r²SCAN+rVV10 gives Pt(111) on SrO(001) (rock salt structure) an interfacial spacing d of 2.57 Å.

r²SCAN+rVV10 gives a Pnma GeS(001)/P42/mnm RuIn3(101) stack a work of separation of 1.18 J/m^2, a minimum distance across the interface d_min of 2.28 Å and an interface dipole potential of -0.07 eV.

DFT (r2SCAN) gives a film of FeNb on HfO2 (remark: a learned potential made the glass; this method failed a lab check: effective work function on HfO₂) an effective work function (EWF) of 3.722 eV.

DFT (r2SCAN) gives NbPt2/ZnO(000-1) a γ_int of 0.72 J/m^2.

r²SCAN+rVV10 gives a P63/mmc Cd(0001)/Cmce Ga(100) stack a work of separation of 1.04 J/m^2, a minimum distance across the interface d_min of 2.81 Å and a work function difference (film minus the substrate) of -0.54 eV.

r²SCAN with HSE06 band edges gives Ti3AlC2/GaN(000-1) (remark: this method failed its lab check) an n-type SBH of 0.62 eV and a p-type SBH of 2.53 eV.

r²SCAN+rVV10 with HSE06 band edges predicts that a P-4m2 AlInAs2(112) [zincblende (110)]/Fdd2 Au2O3(110) stack has a valence band offset (film relative to the substrate) of 0.93 eV and a conduction band offset (film relative to the substrate) of -0.17 eV.

HSE06 + SOC gives the interface of GaAs with InGaP (In fraction 0.6875), coherently strained to (001)-oriented GaAs a conduction band offset (second layer relative to the first layer) of -0.008 eV, a valence band offset (first layer relative to the second layer) of 0.374 eV, a computed bandgap of the first layer of 1.304 eV and a computed bandgap of the second layer of 1.670 eV.